Computed values

| compound | space group | system | method | remark | result |
|---|---|---|---|---|---|
| free pair of neutral helium and tantalum atoms | - | most stable electronic state found, E = 0 for the dissociated atoms | scalar-relativistic LDA | not checked against measurements; lacks spin-orbit coupling, which matters here | interaction energy at a separation of 3.25 Å -0.008 eV |
| amorphous phase of Hf$_{2}$Si$_{2}$O$_{5}$N$_{2}$ | - | reaction Si-N + HF → Si-F + H-N of one molecule with one Si-N bond, at one 1.7 Å bond picked as typical, with the attacked Si bonded to 2 O and 2 N, and the leaving N to 3 Si at angles of 122° and 123° to the bond, with the molecule beside it, before it reacts | r2SCAN+rVV10 | a learned potential made the glass; other bonds change too | Si–N distance for the scissile bond (attacked to departing atom) 1.70 Å; Si(attacked)–F(molecule) distance 4.87 Å; distance between the F of the molecule and the transferred H 0.96 Å; distance d(N–H) between the leaving and transferred atoms 4.81 Å |
| aqueous cleavage of the Si-N bond of SiF2-NH in the ring SiF2NH(SiH2NH)2 (a cluster model of silicon nitride) by water | - | in neat water with 3 additional explicit waters, associative route | ωB97M-V/C-PCM//B3LYP-D4 | this method missed its lab check | ΔG(separated reactants → reactant complex) at 25 °C 33.1 kJ/mol; first transition-state free energy referenced to the reactants at infinite separation (silicon–oxygen bond formation, 25 °C) 53.3 kJ/mol; G(first intermediate, adduct) − G(separated reactants) at 25 °C 48.3 kJ/mol; TS2 free energy referenced to the free reactants (H-transfer step, T = 25 °C) 64.3 kJ/mol; Gibbs energy ΔG of the 2nd intermediate (addition complex) relative to the infinitely separated reactants at 25 °C 30.7 kJ/mol; Gibbs free energy change at 25 °C from the separated reactants to the third transition state (2 H transfers) 62.2 kJ/mol |
| amorphous In-Ga-Zn oxide (In:Ga:Zn = 1:1:2) | - | Ga atom (bonded to 4 O at 1.82 to 1.86 Å), defect-free, quenched sample 5 | r2SCAN with semicore states | such values missed their lab check; a learned potential made the glass | ⁷¹Ga quadrupolar coupling constant C_Q 11.5 MHz |
| baddeleyite-type HfO$_{2}$ | - | N$_{\mathrm{O}}$, Wyckoff position 4e, coordinated by 3 Hf and 1 O at 2.19 Å on average, Δμ$_{i}$ = 0 for all elements (elemental references) | HSE06 hybrid DFT | an unsure finite-size correction; not checked against measurements | formation energy in the +5 charge state with the Fermi level at the valence band maximum -0.65 eV |
| β-Si3N4(0001) with 6.0 NH2 and 6.0 NH per nm² | - | band of the N-N stretch of NH2 bonded to N (mixed with the skeletal bend at Mo bonded to four F and two N; one mode per cell) at the reacting site after the step N-MoF5* + N2H4 → N-MoF4(NHNH2)* + HF (earlier: MoF6 binds at N-H and loses F as HF; one surface proton had also moved), 1.5 nm² cell | DFT (PBEsol) | the product may have lower forms | avg. bond length (stretching bonds) 1.371 Å |
| amorphous 2:2:1 indium-gallium-zinc oxide | - | H atom (neighbours Zn at 1.68 Å (which has 4 O), Ga at 1.69 Å (4 O); nearest O at 2.56 and 2.56 Å) at interstitial H (charge -1; as H on metal; nearest metals Zn at 1.7 Å, Ga at 1.7 Å, Ga at 3.1 Å, Ga at 3.4 Å and Zn at 3.5 Å) | LAK on r2SCAN geometries | such values missed their lab check, which had only other elements; a learned potential made the glass; usually not the lowest form at this charge | NQCC C_Q for ²H 0.064 MHz; quadrupole asymmetry parameter η 0.52 |
| Mo4 cluster on Ru(0001) | - | prior to any reaction with the substrate | r2SCAN+rVV10 | this method missed its lab check | energy of the heaped or upright form less the flat-lying form 1.09 eV |
| Al | Fm-3m | jump of one solute In atom into a neighboring Al vacancy, 2.83 Å jump with fractional vector 0, 0.5, 0.5 | DFT (PBEsol) | not checked against measurements | saddle-point energy relative to the initial state 0.29 eV |
| free pair of neutral hydrogen and neon atoms | - | lowest-energy electronic solution found, classical scattering integral over the repulsive part of the pair potential, Ne impact on H at rest, energy as E$_{lab}$ | scalar-relativistic r2SCAN | not checked against measurements | nuclear stopping cross-section S$_{n}$(E) at E = 2102 eV 77.4 eV Å²; nuclear stopping cross-section S$_{n}$(E) at E = 6306 eV 97.0 eV Å²; nuclear stopping cross-section S$_{n}$(E) at E = 21020 eV 90.5 eV Å² |
| single neon atom on an unsupported h-BN monolayer missing one boron atom | - | - | RPBE-D3(0) on r2SCAN+rVV10 geometries | r2SCAN+rVV10 missed its lab check on the few such cases measured; partly strain, at r2SCAN+rVV10's lattice constant | energy at the top of the permeation barrier, measured from the gas-phase level 3.12 eV; translocation barrier measured from the physisorption minimum 3.16 eV |
| (001)-oriented polar orthorhombic Hf$_{0.5}$Zr$_{0.5}$O$_{2}$ (space group Pca2_1) between short-circuited (110)-oriented tungsten electrodes | - | 8 cation planes thick, ordered alloy, bcc W strained to fit the film, abrupt single-domain model, polarization counted from cubic fluorite, with Ta in place of all the outermost cations and 1/2 O added for each outermost cation at its top interface, polarized toward the top interface, at the interface that the polarization points away from | r2SCAN+rVV10 | not checked against measurements | interface distance d from the film's terminal cations to the electrode's first atomic layer 2.78 Å; rumpling of the electrode's first atomic plane 0.23 Å; areal charge density σ of the nearer electrode half from Bader analysis 3.14 e/nm²; mean QTAIM charge of the outermost O atoms in the film -1.26 e; largest outward offset of the film's O from its terminal cation layer 1.48 Å |
| V_O with added H near the a-Al$_{2}$O$_{3}$/a-In$_{3}$GaZn$_{2}$O$_{8}$ interface | - | a-Al$_{2}$O$_{3}$ side of interface 1, d = 1.3 Å | r2SCAN meta-GGA | one site in one model; shallow levels aren't counted; the passivant doesn't stay bonded at the defect; includes a wider rearrangement of the stack; its depth differs with its charge | stable charge state q for any E$_{F}$ in the a-In$_{3}$GaZn$_{2}$O$_{8}$ gap 3 e |
| a-Al$_{2}$O$_{3}$ with a surface OH coverage of 7.2 per nm² | - | MoCl5 adsorbed on a full inhibitor layer of dichlorodimethylsilane (bound by SiMe2Cl2 + H* → SiC2H6Cl* + HCl; 3.6 per nm²), less one molecule per cell,, 1.11 nm² of surface per supercell | transition-state theory on rev-vdW-DF2//r2SCAN+rVV10 | not checked against measurements; one patch of a glass that a learned potential made; the slab has a lower form; with estimated vibrations | log10 k$_{des}$ (k$_{des}$ in s⁻¹) for desorption of the intact molecule at 250 °C 12.6 |
| interstitial O$_{2}$ in a-InGaZnO with In:Ga:Zn = 2:1:1 | - | at a site beside a void where it rests at charge 0 as a triplet O2 molecule, with O bonded to In at 2.61 Å, and O bonded to Zn at 2.30 Å, Fermi level at the conduction band minimum, against O2 gas | r2SCAN meta-GGA | a learned potential made the glass; not checked against measurements, and a related check on crystals missed; without dispersion; one site in one model | energy required to form the defect in charge state 0 1.14 eV |
| vapor-phase conversion of RhCl(CO) into RhH(SiHCl$_{2}$)Cl(CO) via SiH$_{2}$Cl$_{2}$ oxidative addition | - | - | collision theory for hard spheres 5 Å across | not checked against measurements; no saddle was found, and the real rate may be far lower; needs a change of spin, so may be far slower; may be far slower at low pressure | log10 of the upper-bound rate coefficient in cm³/(molecule·s) at the high-pressure limit (HPL) for the singlet route at 100 °C -9.6; log10 of the upper-bound rate coefficient in cm³/(molecule·s) at the high-pressure limit (HPL) for the singlet route at 200 °C -9.5; log10 of the upper-bound rate coefficient in cm³/(molecule·s) at the high-pressure limit (HPL) for the singlet route at 300 °C -9.5; log10 of the upper-bound rate coefficient in cm³/(molecule·s) at the high-pressure limit (HPL) for the singlet route at 400 °C -9.4 |